Relaxed structures from a DFT study of NH3 adsorbed on Ru(0001) precovered with 1.9 Me-amd per nm²

They can include metastable forms and reference structures, such as a clean host or a free molecule. Learned potentials proposed many of the starting structures, and made any amorphous part.

A slab (C12H30N7Ru100), relaxed in rev-vdW-DF2 with the first 50 atoms held:
149
Lattice="13.5531 0 0 -6.7765 11.7373 0 0 0 25" pbc="T T F"
Ru 0 1.565 6
Ru 2.711 1.565 6
Ru 5.421 1.565 6
Ru 8.132 1.565 6
Ru 10.842 1.565 6
Ru -1.355 3.912 6
Ru 1.355 3.912 6
Ru 4.066 3.912 6
Ru 6.777 3.912 6
Ru 9.487 3.912 6
Ru -2.711 6.26 6
Ru 0 6.26 6
Ru 2.711 6.26 6
Ru 5.421 6.26 6
Ru 8.132 6.26 6
Ru -4.066 8.607 6
Ru -1.355 8.607 6
Ru 1.355 8.607 6
Ru 4.066 8.607 6
Ru 6.776 8.607 6
Ru -5.421 10.955 6
Ru -2.711 10.955 6
Ru 0 10.955 6
Ru 2.711 10.955 6
Ru 5.421 10.955 6
Ru 1.355 0.782 8.138
Ru 4.066 0.782 8.138
Ru 6.777 0.782 8.138
Ru 9.487 0.782 8.138
Ru 12.198 0.782 8.138
Ru 0 3.13 8.138
Ru 2.711 3.13 8.138
Ru 5.421 3.13 8.138
Ru 8.132 3.13 8.138
Ru 10.843 3.13 8.138
Ru -1.355 5.477 8.138
Ru 1.355 5.477 8.138
Ru 4.066 5.477 8.138
Ru 6.777 5.477 8.138
Ru 9.487 5.477 8.138
Ru -2.711 7.825 8.138
Ru 0 7.825 8.138
Ru 2.711 7.825 8.138
Ru 5.421 7.825 8.138
Ru 8.132 7.825 8.138
Ru -4.066 10.172 8.138
Ru -1.355 10.172 8.138
Ru 1.355 10.172 8.138
Ru 4.066 10.172 8.138
Ru 6.777 10.172 8.138
Ru -0.002 1.568 10.263
Ru 2.714 1.567 10.277
Ru 5.418 1.565 10.257
Ru 8.129 1.573 10.281
Ru 10.841 1.571 10.273
Ru -1.357 3.908 10.269
Ru 1.363 3.913 10.289
Ru 4.06 3.91 10.284
Ru 6.778 3.907 10.274
Ru 9.482 3.911 10.286
Ru -2.716 6.261 10.271
Ru 0.002 6.262 10.274
Ru 2.706 6.257 10.281
Ru 5.418 6.262 10.27
Ru 8.135 6.262 10.26
Ru -4.061 8.61 10.271
Ru -1.36 8.614 10.288
Ru 1.354 8.605 10.269
Ru 4.068 8.61 10.272
Ru 6.779 8.608 10.274
Ru -5.423 10.958 10.28
Ru -2.706 10.954 10.282
Ru -0.004 10.955 10.28
Ru 2.71 10.95 10.272
Ru 5.418 10.954 10.277
Ru 9.49 0.723 12.325
Ru 1.342 0.759 12.329
Ru 4.065 0.777 12.329
Ru 6.781 0.777 12.326
Ru 12.206 0.755 12.33
Ru -0.022 3.107 12.313
Ru 5.424 3.139 12.324
Ru -1.366 5.474 12.297
Ru 4.126 5.48 12.317
Ru 6.754 5.505 12.324
Ru 9.479 5.506 12.317
Ru 0.016 7.814 12.312
Ru 5.464 7.826 12.325
Ru 8.111 7.832 12.327
Ru -4.117 10.199 12.328
Ru 1.374 10.191 12.32
Ru 4.072 10.193 12.332
Ru 6.774 10.181 12.343
Ru 2.705 3.127 12.408
Ru 8.135 3.134 12.406
Ru 10.832 3.123 12.405
Ru 1.34 5.451 12.408
Ru -2.708 7.827 12.403
Ru 2.732 7.838 12.384
Ru -1.356 10.162 12.412
N 10.643 3.053 14.481
N 8.318 3.169 14.485
N 2.589 3.279 14.498
N 1.293 5.213 14.505
N -2.657 7.98 14.485
N -1.41 9.95 14.495
H 6.235 0.11 14.643
H 6.284 3.643 14.638
H 9.491 6.425 14.596
N 2.954 7.822 14.572
H 4.06 1.799 14.65
H -0.835 3.258 14.657
H 0.28 7.04 14.677
H 3.914 8.089 14.813
H 2.768 6.865 14.896
H 2.306 8.482 15.013
C 9.476 3.006 15.136
C -1.994 8.935 15.149
C 1.835 4.164 15.154
C 3.27 2.246 15.278
C 11.867 2.908 15.265
C 7.096 3.267 15.283
C 0.406 6.105 15.251
C -3.388 6.985 15.268
C -0.767 10.988 15.296
H -0.608 5.676 15.369
H 12.072 1.853 15.529
H 2.584 1.428 15.569
H 6.775 2.288 15.685
H -2.717 6.245 15.745
H 0.198 10.654 15.726
H -4.024 7.449 16.043
H 7.202 3.982 16.118
H -1.419 11.352 16.111
H 3.758 2.655 16.181
H -1.709 3.514 16.189
H 0.796 6.371 16.251
C 9.476 2.747 16.628
C 1.577 3.971 16.634
C -1.898 8.871 16.658
H 10.258 2.026 16.895
H 1.601 2.908 16.9
H 0.595 4.363 16.922
H 8.517 2.34 16.963
H -1.991 7.842 17.022
H -0.938 9.268 17.01
H -2.696 9.467 17.132
H 9.666 3.671 17.2
H 2.336 4.485 17.248

A slab (C12H30N7Ru100), relaxed in rev-vdW-DF2 with the first 50 atoms held:
149
Lattice="13.5531 0 0 -6.7765 11.7373 0 0 0 25" pbc="T T F"
Ru 0 1.565 6
Ru 2.711 1.565 6
Ru 5.421 1.565 6
Ru 8.132 1.565 6
Ru 10.842 1.565 6
Ru -1.355 3.912 6
Ru 1.355 3.912 6
Ru 4.066 3.912 6
Ru 6.777 3.912 6
Ru 9.487 3.912 6
Ru -2.711 6.26 6
Ru 0 6.26 6
Ru 2.711 6.26 6
Ru 5.421 6.26 6
Ru 8.132 6.26 6
Ru -4.066 8.607 6
Ru -1.355 8.607 6
Ru 1.355 8.607 6
Ru 4.066 8.607 6
Ru 6.776 8.607 6
Ru -5.421 10.955 6
Ru -2.711 10.955 6
Ru 0 10.955 6
Ru 2.711 10.955 6
Ru 5.421 10.955 6
Ru 1.355 0.782 8.138
Ru 4.066 0.782 8.138
Ru 6.777 0.782 8.138
Ru 9.487 0.782 8.138
Ru 12.198 0.782 8.138
Ru 0 3.13 8.138
Ru 2.711 3.13 8.138
Ru 5.421 3.13 8.138
Ru 8.132 3.13 8.138
Ru 10.843 3.13 8.138
Ru -1.355 5.477 8.138
Ru 1.355 5.477 8.138
Ru 4.066 5.477 8.138
Ru 6.777 5.477 8.138
Ru 9.487 5.477 8.138
Ru -2.711 7.825 8.138
Ru 0 7.825 8.138
Ru 2.711 7.825 8.138
Ru 5.421 7.825 8.138
Ru 8.132 7.825 8.138
Ru -4.066 10.172 8.138
Ru -1.355 10.172 8.138
Ru 1.355 10.172 8.138
Ru 4.066 10.172 8.138
Ru 6.777 10.172 8.138
Ru -0.005 1.561 10.26
Ru 2.706 1.564 10.268
Ru 5.422 1.568 10.262
Ru 8.129 1.564 10.255
Ru 10.843 1.565 10.277
Ru -1.354 3.912 10.272
Ru 1.354 3.903 10.276
Ru 4.064 3.918 10.262
Ru 6.779 3.913 10.277
Ru 9.486 3.911 10.271
Ru -2.708 6.243 10.265
Ru -0.015 6.263 10.271
Ru 2.722 6.267 10.266
Ru 5.417 6.262 10.272
Ru 8.132 6.262 10.27
Ru -4.08 8.61 10.274
Ru -1.338 8.606 10.281
Ru 1.356 8.602 10.273
Ru 4.062 8.599 10.286
Ru 6.767 8.606 10.286
Ru -5.419 10.947 10.29
Ru 5.425 10.948 10.285
Ru -2.711 10.951 10.278
Ru -0.01 10.953 10.273
Ru 2.71 10.956 10.274
Ru 1.327 0.812 12.325
Ru 6.791 0.824 12.316
Ru 9.493 0.779 12.314
Ru 12.19 0.771 12.326
Ru 0.019 3.116 12.329
Ru 2.694 3.145 12.321
Ru 8.105 3.129 12.331
Ru 5.44 3.152 12.319
Ru 1.352 5.421 12.305
Ru 4.074 5.442 12.327
Ru -1.355 5.476 12.325
Ru 6.796 5.45 12.326
Ru 9.466 5.484 12.33
Ru -2.709 7.755 12.31
Ru 8.158 7.783 12.319
Ru 4.045 10.21 12.325
Ru 4.059 0.805 12.378
Ru 10.846 3.127 12.383
Ru 0.048 7.809 12.386
Ru 2.665 7.82 12.381
Ru 5.436 7.82 12.409
Ru -4.016 10.169 12.373
Ru -1.409 10.174 12.373
Ru 1.341 10.197 12.382
Ru 6.772 10.163 12.409
N 1.34 7.753 14.241
N -2.669 10.102 14.231
H 0.992 5.647 14.355
H -3.004 7.991 14.354
N 4.072 0.676 14.459
N 5.645 7.923 14.482
N 6.75 9.972 14.489
N 1.31 10.065 14.466
H 0.647 0.213 14.649
N 10.834 3.139 14.589
H 3.589 2.688 14.74
H 4.406 6.245 14.652
H 7.561 0.326 14.765
H 10.902 2.175 14.929
H 9.963 3.566 14.922
H -1.918 3.681 14.93
C 1.292 6.5 15.007
C -2.661 8.843 14.988
C 1.458 8.885 15.022
C -2.554 11.233 15.014
C 6.292 8.894 15.137
C 4.075 1.872 15.296
C 5.147 6.792 15.259
C -6.224 11.053 15.283
C 1.325 11.262 15.296
H -1.66 8.579 15.371
H 5.106 2.205 15.52
H 5.95 6.07 15.506
H 2.257 6.23 15.464
H 2.358 11.626 15.452
H -5.211 10.803 15.65
H 0.505 6.532 15.784
H -3.391 8.86 15.819
H 6.691 11.329 16.142
H 3.519 1.72 16.237
H 4.649 7.11 16.193
H 0.841 11.104 16.274
C 1.784 8.754 16.491
C -2.234 11.097 16.484
C 6.524 8.752 16.628
H 2.412 7.875 16.677
H -1.56 10.248 16.658
H 5.027 0.264 16.865
H 6.732 7.707 16.888
H 2.322 9.638 16.852
H 7.373 9.357 16.961
H 0.873 8.637 17.103
H -3.143 10.92 17.083
H 5.64 9.068 17.207

A slab (C12H30N7Ru100), relaxed in rev-vdW-DF2 with the first 50 atoms held:
149
Lattice="13.5531 0 0 -6.7765 11.7373 0 0 0 25" pbc="T T F"
Ru 0 1.565 6
Ru 2.711 1.565 6
Ru 5.421 1.565 6
Ru 8.132 1.565 6
Ru 10.842 1.565 6
Ru -1.355 3.912 6
Ru 1.355 3.912 6
Ru 4.066 3.912 6
Ru 6.777 3.912 6
Ru 9.487 3.912 6
Ru -2.711 6.26 6
Ru 0 6.26 6
Ru 2.711 6.26 6
Ru 5.421 6.26 6
Ru 8.132 6.26 6
Ru -4.066 8.607 6
Ru -1.355 8.607 6
Ru 1.355 8.607 6
Ru 4.066 8.607 6
Ru 6.776 8.607 6
Ru -5.421 10.955 6
Ru -2.711 10.955 6
Ru 0 10.955 6
Ru 2.711 10.955 6
Ru 5.421 10.955 6
Ru 1.355 0.782 8.138
Ru 4.066 0.782 8.138
Ru 6.777 0.782 8.138
Ru 9.487 0.782 8.138
Ru 12.198 0.782 8.138
Ru 0 3.13 8.138
Ru 2.711 3.13 8.138
Ru 5.421 3.13 8.138
Ru 8.132 3.13 8.138
Ru 10.843 3.13 8.138
Ru -1.355 5.477 8.138
Ru 1.355 5.477 8.138
Ru 4.066 5.477 8.138
Ru 6.777 5.477 8.138
Ru 9.487 5.477 8.138
Ru -2.711 7.825 8.138
Ru 0 7.825 8.138
Ru 2.711 7.825 8.138
Ru 5.421 7.825 8.138
Ru 8.132 7.825 8.138
Ru -4.066 10.172 8.138
Ru -1.355 10.172 8.138
Ru 1.355 10.172 8.138
Ru 4.066 10.172 8.138
Ru 6.777 10.172 8.138
Ru -0.004 1.567 10.251
Ru 2.71 1.569 10.281
Ru 5.421 1.566 10.266
Ru 8.132 1.563 10.265
Ru 10.841 1.564 10.278
Ru -1.357 3.913 10.278
Ru 1.361 3.909 10.284
Ru 4.057 3.915 10.283
Ru 6.771 3.913 10.277
Ru 9.489 3.911 10.278
Ru -2.715 6.262 10.254
Ru -0.005 6.262 10.277
Ru 2.71 6.258 10.266
Ru 5.418 6.262 10.272
Ru 8.128 6.26 10.278
Ru -4.071 8.604 10.269
Ru -1.351 8.613 10.284
Ru 1.348 8.603 10.276
Ru 4.064 8.604 10.267
Ru 6.778 8.61 10.288
Ru -5.429 10.951 10.28
Ru -2.705 10.957 10.283
Ru -0.005 10.953 10.274
Ru 2.709 10.958 10.284
Ru 5.426 10.955 10.274
Ru 1.351 0.781 12.322
Ru 4.07 0.777 12.323
Ru 6.794 0.799 12.336
Ru 9.474 0.762 12.33
Ru 12.201 0.78 12.324
Ru -0.004 3.136 12.324
Ru 5.464 3.108 12.327
Ru 8.103 3.125 12.331
Ru 6.794 5.449 12.317
Ru -1.358 5.471 12.321
Ru 1.314 5.479 12.318
Ru 9.48 5.472 12.326
Ru -2.728 7.793 12.31
Ru 2.722 7.847 12.319
Ru 5.383 7.821 12.317
Ru -4.056 10.197 12.313
Ru 1.405 10.19 12.331
Ru 4.039 10.176 12.324
Ru 2.712 3.134 12.413
Ru 10.846 3.131 12.397
Ru 4.064 5.471 12.405
Ru -0.012 7.826 12.4
Ru 8.135 7.828 12.414
Ru -1.353 10.165 12.405
Ru 6.777 10.165 12.413
N 2.821 3.307 14.497
N 4.035 5.295 14.483
N -0.093 7.976 14.476
N 8.067 8.01 14.499
N -1.365 9.926 14.48
N 6.815 9.973 14.494
H 1.465 1.719 14.642
N 10.79 3.1 14.604
H 1.363 6.476 14.622
H 4.851 7.221 14.631
H 4.621 0.117 14.663
H 12.777 0.156 14.651
H 9.527 6.52 14.652
H 10.771 2.131 14.938
H 9.945 3.582 14.928
H -1.931 3.576 14.97
C 3.496 4.265 15.147
C -0.815 8.893 15.131
C 7.376 8.952 15.153
C 2.142 2.29 15.298
C 4.726 6.321 15.26
C 0.599 6.955 15.258
C 8.784 7.018 15.298
C -2.061 10.939 15.27
C 6.14 11 15.285
H -3.086 10.621 15.546
H 5.736 5.992 15.572
H -0.087 6.156 15.602
H 5.134 10.677 15.616
H 2.849 1.568 15.748
H 8.113 6.23 15.693
H 1.524 2.735 16.099
H 1.125 7.384 16.13
H -4.217 7.477 16.139
H 4.154 6.632 16.152
H -1.504 11.213 16.183
H 6.732 11.31 16.164
C 3.67 4.182 16.649
C -1.03 8.75 16.623
C 7.206 8.857 16.656
H 4.664 4.54 16.943
H -0.982 7.699 16.93
H -2.012 9.141 16.915
H 3.563 3.155 17.011
H 7.303 7.824 17.005
H 6.217 9.223 16.958
H 2.924 4.804 17.174
H -0.268 9.303 17.197
H 7.959 9.463 17.189

A slab (C12H30N7Ru100), relaxed in rev-vdW-DF2 with the first 50 atoms held:
149
Lattice="13.5531 0 0 -6.7765 11.7373 0 0 0 25" pbc="T T F"
Ru 0 1.565 6
Ru 2.711 1.565 6
Ru 5.421 1.565 6
Ru 8.132 1.565 6
Ru 10.842 1.565 6
Ru -1.355 3.912 6
Ru 1.355 3.912 6
Ru 4.066 3.912 6
Ru 6.777 3.912 6
Ru 9.487 3.912 6
Ru -2.711 6.26 6
Ru 0 6.26 6
Ru 2.711 6.26 6
Ru 5.421 6.26 6
Ru 8.132 6.26 6
Ru -4.066 8.607 6
Ru -1.355 8.607 6
Ru 1.355 8.607 6
Ru 4.066 8.607 6
Ru 6.776 8.607 6
Ru -5.421 10.955 6
Ru -2.711 10.955 6
Ru 0 10.955 6
Ru 2.711 10.955 6
Ru 5.421 10.955 6
Ru 1.355 0.782 8.138
Ru 4.066 0.782 8.138
Ru 6.777 0.782 8.138
Ru 9.487 0.782 8.138
Ru 12.198 0.782 8.138
Ru 0 3.13 8.138
Ru 2.711 3.13 8.138
Ru 5.421 3.13 8.138
Ru 8.132 3.13 8.138
Ru 10.843 3.13 8.138
Ru -1.355 5.477 8.138
Ru 1.355 5.477 8.138
Ru 4.066 5.477 8.138
Ru 6.777 5.477 8.138
Ru 9.487 5.477 8.138
Ru -2.711 7.825 8.138
Ru 0 7.825 8.138
Ru 2.711 7.825 8.138
Ru 5.421 7.825 8.138
Ru 8.132 7.825 8.138
Ru -4.066 10.172 8.138
Ru -1.355 10.172 8.138
Ru 1.355 10.172 8.138
Ru 4.066 10.172 8.138
Ru 6.777 10.172 8.138
Ru -0.001 6.261 10.249
Ru -0.001 1.563 10.274
Ru 2.712 1.564 10.265
Ru 5.42 1.563 10.293
Ru 8.122 1.573 10.284
Ru 10.84 1.566 10.26
Ru -1.355 3.912 10.273
Ru 1.353 3.914 10.273
Ru 4.06 3.917 10.274
Ru 6.78 3.912 10.291
Ru 9.482 3.915 10.279
Ru -2.714 6.257 10.268
Ru 2.708 6.266 10.275
Ru 5.422 6.262 10.267
Ru 8.132 6.262 10.273
Ru -4.064 8.608 10.267
Ru -1.355 8.61 10.268
Ru 1.365 8.602 10.277
Ru 4.063 8.611 10.284
Ru 6.772 8.597 10.267
Ru -5.41 10.96 10.276
Ru -2.722 10.956 10.277
Ru -0.006 10.962 10.284
Ru 2.713 10.956 10.268
Ru 5.412 10.96 10.276
Ru 1.372 0.813 12.337
Ru 4.025 0.764 12.333
Ru 9.521 0.779 12.305
Ru 12.206 0.814 12.329
Ru -0.003 3.122 12.345
Ru 2.676 3.133 12.323
Ru 10.874 3.139 12.324
Ru -1.342 5.445 12.32
Ru 1.34 5.461 12.326
Ru 4.065 5.484 12.314
Ru 6.771 5.518 12.331
Ru 9.493 5.471 12.324
Ru 0.012 7.831 12.312
Ru 5.447 7.775 12.324
Ru -1.348 10.173 12.321
Ru 1.323 10.164 12.307
Ru 6.759 10.199 12.291
Ru 6.796 0.771 12.406
Ru 8.156 3.119 12.407
Ru 5.369 3.161 12.37
Ru -2.68 7.817 12.382
Ru 2.724 7.835 12.415
Ru 8.139 7.851 12.387
Ru -4.08 10.141 12.398
Ru 4.05 10.176 12.409
N -4.816 9.012 14.214
H 7.091 10.374 14.298
N 7.096 0.827 14.504
N 8.239 2.857 14.495
N -2.815 7.866 14.463
N 2.838 7.994 14.5
N 3.971 10.031 14.492
N 5.206 3.209 14.553
H 5.192 11.733 14.635
H 8.876 4.837 14.722
H 2.08 6.045 14.654
H -0.865 7.173 14.708
H -1.004 10.961 14.748
H 4.231 3.33 14.838
H 5.57 2.307 14.888
H 5.774 3.977 14.923
C 7.633 9.643 14.949
C -3.903 8.353 15.012
C 7.858 1.743 15.13
C 3.345 9.046 15.153
C 8.935 3.883 15.273
C 2.277 6.911 15.306
C -1.788 7.258 15.302
H 6.893 8.913 15.319
C 4.534 11.127 15.279
C -0.149 11.413 15.279
H 10.009 3.648 15.406
H 0.626 10.627 15.373
H -2.066 6.234 15.612
H 10.532 0.072 15.663
H 1.317 7.191 15.779
H -5.553 10.277 15.776
H 2.976 6.576 16.093
H 5.142 10.766 16.128
H -1.569 7.868 16.196
H 8.473 4.043 16.265
H -0.499 11.697 16.288
C -4.191 8.183 16.481
C 8.273 1.524 16.571
H 8.304 7.934 16.638
C 3.208 9.12 16.66
H 8.336 0.456 16.806
H 9.255 1.973 16.763
H -3.585 7.382 16.917
H 2.278 8.648 16.996
H -3.986 9.111 17.041
H 3.208 10.156 17.015
H 4.041 8.597 17.162
H 7.556 1.978 17.277
